First-principles data

At the DFT-HSE06 level, Li3BiO4 (P2/c) shows an average distance from the Bi site to its 6 nearest neighbors of 2.096 Å.

At the mBJ level, RaMoF6 (R-3m) (+2% biaxial strain in the (11-20) plane) shows a total magnetic moment per atom of 0.25 μ_B/atom.

At the DFT-r2SCAN level, BaOsFeO6 (P-31m) shows a formation energy from the elements of -1.64 eV per atom.

According to DFT-PBEsol, SrAu4Bi4 (I4/m) has a calculated density of 11.93 g/cm^3, an average nearest-neighbor distance of 2.862 Å, a lattice parameter a of 9.739 Å, a lattice parameter c of 5.024 Å and an average distance from the Sr site to its 8 nearest neighbors of 3.230 Å.